Simulation summary

1. non-crystalline InGaZnO4 formed by cooling at 3 kelvin per picosecond, O atom (bonded to 1 In, 1 Ga and 1 Zn; 3.38 Å from the defect) at interstitial H (charge +1; as a hydroxyl; nearest metals Zn at 2.5 Å, Zn at 2.6 Å, In at 2.7 Å, Zn at 2.9 Å and Zn at 3.0 Å): r2SCAN meta-GGA (remark: such values missed their lab check; a learned potential made the glass) ¹⁷O quadrupolar coupling constant C_Q 3.34 MHz, EFG asymmetry parameter η 0.69
2. amorphous In-Ga-O with In:Ga = 1:1, O atom (bonded to 2 In and 1 Ga at 1.92 to 2.24 Å), no defects, quench #1: r2SCAN with semicore states (remark: such values missed their lab check; a learned potential made the glass) ¹⁷O quadrupolar coupling constant C_Q 3.76 MHz
3. amorphous In-Ga-Zn oxide (In:Ga:Zn = 1:3:2), O atom (bonded to 1 In and 2 Ga; 3.22 Å from the defect) at interstitial H (charge -1; as a hydroxyl; nearest metals Zn at 2.4 Å, Zn at 2.5 Å, Zn at 2.8 Å, In at 2.9 Å and Ga at 2.9 Å): r2SCAN meta-GGA (remark: such values missed their lab check; a learned potential made the glass; metals trap two of the electrons, and in HSE06 such forms are almost never as stable as charge +1) ¹⁷O quadrupolar coupling constant C_Q 6.20 MHz, EFG asymmetry parameter η 0.49
4. amorphous multicomponent oxide with In, Ga and Zn cations in a mole ratio of 2:1:1, O atom (bonded to 3 In; 2.75 Å from the defect) at an O vacancy (charge +2; the missing O was bonded to 4 In; nearest metals In at 2.1 Å, In at 2.5 Å, In at 2.6 Å, In at 2.7 Å and Zn at 3.6 Å): HSE06 on r2SCAN geometries (remark: such values missed their lab check; a learned potential made the glass) ¹⁷O quadrupolar coupling constant C_Q 5.93 MHz